We ran r2SCAN with semicore states on an In atom (bonded to 6 O at 2.10 to 2.26 Å) in a-InGaZnO4 (low density, 5.24 g/cc) (no defects, quench #3) (remark: such values missed their lab check, which had only other elements; a learned potential made the glass; the sign means little, as η is near 1) and found that its quadrupole coupling C_Q of ¹¹⁵In is -168 MHz.